We ran PBEsol on Pd at the Ni position (next to 5 Co, 2 Fe and 5 Ni) in Fe2Co3Ni4 (C2/m, no. 12) (1/16 substitution) and found that its density of states within about 0.4 eV of the Fermi level is 1.085 states/eV per atom, its spin polarisation near the Fermi level is -52.87 %, its net spin moment of the cell is 49.82 μB and its largest spin moment on one atom is 2.668 μB.